First-principles data

the aqueous equilibrium [Ge(C2H4NO2)(OH)3(H2O)] ⇌ [Ge(C2H4NO2)(OH)4]⁻ + H⁺ (ligand, in any protonation state: glycinate) was studied in PBE0-D3(BJ)/SMD//B3LYP-D4 with 12 explicit outer waters (remark: the same calculation in ωB97M-V/SMD missed its lab check; the method's mean absolute error on like measurements is 2.2 log units), where its −log₁₀ Ka (T = 25 °C) equals 3.5. Within ωB97M-V/SMD//B3LYP-D4 with 12 explicit outer waters plus a DLPNO-CCSD(T) correction found without them, the deprotonation of [WO(C4H4O6)(OH)2(H2O)] in water to give [WO2(C4H4O6)(OH)]⁻, H2O and H⁺ (ligand, in any protonation state: L-tartrate) (remark: the same calculation in ωB97M-V/SMD missed its lab check; the method's mean absolute error on like measurements is 1.9 log units) is found to have a −log₁₀ Ka (T = 25 °C) of -1.9. Within ωB97M-V/C-PCM//B3LYP-D4 with no outer waters and a literature proton hydration energy, the loss of H⁺ and H2O from [Cu(C2H7O7P2)(H2O)4]⁺ to give [Cu(C2H6O7P2)(H2O)3] in water (ligand, in any protonation state: 1-hydroxyethane-1,1-diphosphonate) (remark: the same calculation in ωB97M-V/SMD missed its lab check) is found to have a −log₁₀ Ka (T = 25 °C) of -5.5. the aqueous equilibrium [NbOF2(OH)2(H2O)]⁻ ⇌ [NbOF2(OH)3]²⁻ + H⁺ was studied in ωB97M-V/SMD//B3LYP-D4 with no outer waters and a literature proton hydration energy (remark: this method missed its lab check; the method's mean absolute error on like measurements is 4.1 log units), where its −log₁₀ Ka (T = 25 °C) equals 11.1 and its standard Gibbs free energy change for the reaction at 25 °C equals 63.1 kJ/mol. the aqueous equilibrium [Sr(H2O)9]²⁺ ⇌ [Sr(OH)(H2O)7]⁺ + H2O + H⁺ was studied in ωB97M-V/SMD//B3LYP-D4 with 12 explicit outer waters (remark: this method missed its lab check; the method's mean absolute error on like measurements is 1.6 log units), where its −log₁₀ Ka (T = 25 °C) equals 14.3 and its standard Gibbs free energy change for the reaction at 25 °C equals 81.6 kJ/mol. the reaction [Co(C2H5O7P2)(H2O)4]⁻(aq) ⇌ [Co(C2H4O7P2)(H2O)4]²⁻(aq) + H⁺(aq) (ligand, in any protonation state: 1-hydroxyethane-1,1-diphosphonate) was studied in PBE0-D3(BJ)/SMD//B3LYP-D4 with no outer waters and a literature proton hydration energy (remark: the same calculation in ωB97M-V/SMD missed its lab check; the method's mean absolute error on like measurements is 4.1 log units), where its −log₁₀ Ka (T = 25 °C) equals 11.8. Within LC-ωPBE-D3(BJ)/SMD//B3LYP-D4 with no outer waters and a literature proton hydration energy, the aqueous equilibrium [Cu(C2H5O7P2)(H2O)4]⁻ ⇌ [Cu(C2H5O7P2)(OH)(H2O)2]²⁻ + H2O + H⁺ (ligand, in any protonation state: 1-hydroxyethane-1,1-diphosphonate) (remark: the same calculation in ωB97M-V/SMD missed its lab check; the method's mean absolute error on like measurements is 4.1 log units) is found to have a −log₁₀ Ka (T = 25 °C) of 5.4. Within ωB97M-V/C-PCM//B3LYP-D4 with no outer waters and a literature proton hydration energy, the deprotonation of [Ga(C2H6O7P2)(OH)(H2O)3] in water to give [Ga(C2H5O7P2)(OH)(H2O)2]⁻, H2O and H⁺ (ligand, in any protonation state: 1-hydroxyethane-1,1-diphosphonate) (remark: the same calculation in ωB97M-V/SMD missed its lab check) is found to have a −log₁₀ Ka (T = 25 °C) of -0.2.